Computed values

According to rVV10, HfSiGeN4 [Cm, no. 8] (remark: doubtful: it includes the strain energy of another functional's geometry) has an energy of mixing from HfGe2N4 and HfSi2N4 in the R3m structure of 18.49 meV/atom.